{"compound": "InAs", "system": "(110) film, about 9 Å thick, with N for the outermost As", "method": "WC", "ionization energy [eV]": 4.79}
{"compound": "Cd₂HgSeTe₂ (11-20) surface", "space_group": "P3m1", "system": "6.7 Å film", "method": "DFT (LDA)", "ionization energy [eV]": 5.43}
{"compound": "CdZnSb₃I (010) surface", "space_group": "Cc", "system": "5.0 Å film", "method": "DFT (LDA)", "ionization energy [eV]": 4.50}
{"compound": "InAlP₂", "system": "(11-20) film, about 8 Å thick ({110} on the underlying cubic axes), with Sb for the outermost P", "method": "DFT-PBE", "ionization energy [eV]": 5.13}
{"compound": "CdZnO2", "space_group": "Pmc21", "system": "(010) surface, 18.2 Å film", "method": "DFT-PBE", "ionization energy [eV]": 5.50}
{"compound": "Si₅C₂Ge₃ (100) surface", "space_group": "Imm2", "system": "3.5 Å film", "method": "DFT (LDA)", "ionization energy [eV]": 5.16}
{"compound": "InSb₃Se₂Te₄", "space_group": "Pm", "system": "sheet, 1 layer", "method": "PBE+D3(BJ)", "remark": "doubtful", "ionization energy [eV]": 4.76}
{"compound": "corundum-type In₂O₃ (0001) surface", "space_group": "R-3c", "system": "9.7 Å film", "method": "PBE+D3", "ionization energy [eV]": 6.67, "measured": "In2O3 (Ia-3): ionisation energy = 8.15 eV"}